Compound	Space group	Theory	Heat of formation [eV atom⁻¹]
ScHf3	Pm-3m	DFT (r2SCAN)	0.1